First-principles data

Within DFT-PBE, a (100)-oriented TaTiSi2 surface (Cmmm, no. 65) (3.6 Å film) is found to have an electron work function of 3.62 eV.
a (11-20)-oriented Al2PSb surface (R3m, no. 160) (6.2 Å film) was studied in DFT-PBEsol (remark: doubtful), where its electron work function equals 5.12 eV.